DFT results

Ti<sub>6</sub>C (P-31m, #162) was studied in PET-OMAD-S (machine-learned potential), where its volume per atom equals 15.2 Å3/atom.

RhAg<sub>2</sub>Cu<sub>2</sub>Al<sub>5</sub> (Cm, #8) was studied in PBEsol, where its volume per atom equals 15.2 Å3/atom.

CsOsBr<sub>6</sub> (R-3m, #166) was studied in PBEsol, where its volume per atom equals 35.3 Å3/atom.

KGeP (P6<sub>3</sub>mc, #186) was studied in PBEsol, where its volume per atom equals 24.6 Å3/atom.

Within r2SCAN, Hf<sub>3</sub>CdHg<sub>2</sub>Ga<sub>6</sub> (C2/m, #12) (at p = 9 GPa) is found to have a volume per atom of 16.8 Å3/atom.

Within r2SCAN, Cu2CdSiSe2Te2 (C2) (-3% uniaxial strain along [001]) is found to have a volume per atom of 25.0 Å3/atom.

Within PBEsol, LaCoNiGa<sub>5</sub> (C2/c, #15) is found to have a volume per atom of 16.5 Å3/atom.

Within PET-OMat-S (machine-learned potential), HgCdSTe (R3m, #160) (-1% (0001) biaxial strain) is found to have a volume per atom of 31.2 Å3/atom.

Within MACE-MPA-0 (machine-learned potential), Ca<sub>3</sub>CoO<sub>6</sub> (Fm-3m, #225) is found to have a volume per atom of 12.6 Å3/atom.

Within BEEF-vdW, TiCo (Pm-3m, #221) (+2% (110) biaxial strain) is found to have a volume per atom of 13.6 Å3/atom.

Zr<sub>3</sub>Te<sub>2</sub>Se (R32, #155) was studied in HSE06, where its volume per atom equals 22.4 Å3/atom.

cadmium metatantalate (P4<sub>2</sub>/mnm, #136) was studied in r2SCAN, where its volume per atom equals 12.5 Å3/atom.